Crystal, System, Functional, Remark, Binding energy Eb of the zirconium 3d5/2 level with respect to the vacuum level of the surface without adsorbates (calibrated to one measured line) [eV]
"hydroxylated monoclinic ZrO2(-111), with 4.5 bridging OH per nm²", "surface Zr atom (bonded to 6 O, and to O of the adsorbate; 1.6 Å below the adsorbate-free surface's top heavy atom) beside intact adsorbed W(CO)6, coverage 0.75 per nm²", HSE06 ΔSCF on r2SCAN+rVV10 geometries, "its lab check passed, but had no case like this; its calibration, in a metal, may not carry over; less sure for a transition metal in a compound", 185.92